crystal; symmetry; system; method; calculated band gap [eV]
CsAgCdSe2; I-4m2, no. 119; -; hybrid DFT (HSE06); 1.74
Ba2MnB2O6; C2/m, no. 12; spins antiparallel between neighbouring (001) planes; hybrid DFT (HSE06); 4.91